Computed values

## Cu (space group Fm-3m), solute Ru on the (111) surface, unreconstructed, with the B step (close-packed, with a triangular microfacet), on the vicinal (332) surface with terraces 11.7 Å wide, one Ru per 7.6 Å of step, with Ru attached to the step as an adatom
GGA-PBEsol results
local magnetic moment on Ru: 1.4 μB

## stack of monoclinic HfO2(010) between Mo(110) electrodes, IF1
r²SCAN results
remark: one small model of the interface; the same calculation in HSE06 failed its lab check
electron Schottky barrier height at the metal/oxide interface: 1.12 eV

## N adsorbed on clean NiAl(110), coverage 4.3 nm⁻², in-plane supercell area: 0.92 nm2
rev-vdW-DF2//r2SCAN+rVV10 results
remark: a rebuilt layer, which a real surface needn't reach; r2SCAN+rVV10 missed its lab check on level shifts
work function Φ: 4.76 eV
modification-induced work function change, ΔΦ: -0.12 eV

## p(2×2)-O/Ir(111) (0.25 ML, fcc hollow), C atom (in C5H4N; bonded to H, N and C) of reacted pyridine (split into C5H4N (on Ir and O) and H (on Ir)), 0.98 nm⁻² coverage
r2SCAN ΔSCF on r2SCAN+rVV10 geometries results
remark: its lab check passed, but had no case like this; other products may be lower
C 1s core-level binding energy (CLBE, Fermi-level reference, aligned to one measured peak): 284.64 eV